Calculated properties

Within rVV10, a P substitutional on S (P(S)) (site 4 of 6) in ZrSn4S6Se4 in P3m1 (1 in 18) (remark: doubtful: the cell isn't fully relaxed) is found to have a net spin moment of the cell of 1 μB and a largest spin moment on one atom of 0.325 μB.
A neutral Ge-site vacancy (V(Ge)) in Li4Sr3Ge2N6 in C2/m (45-atom cell) was studied in LDA (remark: doubtful: the moment doesn't fit the electron count, so bands are partly filled on this k-mesh), where its net spin moment of the cell equals 3.852 μB and its largest spin moment on one atom equals 0.863 μB.
Within MS2, the neutral Cu interstitial (Cu(i)) in HfZrSn2S8 in P2/m (24-atom cell) (remark: doubtful) is found to have a net spin moment of the cell of 0.398 μB and a largest spin moment on one atom of 0.059 μB.
A neutral Rb-site vacancy (V(Rb)) (12-fold site) in Rb5NaO2Te in P4/mmm (36-atom cell) was studied in r2SCAN (remark: doubtful), where its net spin moment of the cell equals 1 μB.